Sn4S4Se3Te (Pm, monoclinic), neutral Vac_S (site 3 of 4), 24-atom simulation cell, with respect to the elemental phases by rVV10 -> formation energy E_f 1.1 eV
La2RuFeSi4 (Amm2, orthorhombic), (010) facet, 6.3 Å thick film by HSE06 -> net magnetization 0.3 μ_B/atom
Ge5Si5C2 (P1), neutral Li interstitial, 48-atom cell, from the pure elements by PBEsol (remark: doubtful: a reported test of magnetic order or of stability may not show what is said of it) -> formation energy E_f -1.0 eV
Ba4Si2SeS7 (P1) by PBEsol -> ΔHf -1.7 eV per atom
NaLiZnTe2 (P3m1, trigonal), (11-20) facet, 13.3 Å thick film by HSE06 -> γ_surf 0.3 J m-2
InGa2N2As (Imm2, orthorhombic), (010) facet, 5.4 Å thick film by r2SCAN -> density of states within about 0.2 eV of the Fermi energy 0.193 states/eV per atom
Y5Sc3As8 (R-3m, rhombohedral) by N12-SX -> calculated energy gap 0.0 eV
CaCu2Ge (P63/mmc, hexagonal), neutral B_i, 32 atoms per supercell by LDA -> density of states within about 0.4 eV of the Fermi energy 0.358 states/eV per atom